Calculated properties

According to r2SCAN+rVV10, the reaction TiCl4 → TiCl3* + Cl* (dissociative adsorption) on adsorbate-free Ti(0001) (slab model with a 1.19 nm² lateral cell) (remark: other bonds change too; r2SCAN+rVV10's magnetism here may be an artefact) has a transition-state interatomic distance of the Ti–Cl bond broken in the reaction of 2.61 Å and a lower bound on ν_imag at the transition state of 56 1/cm.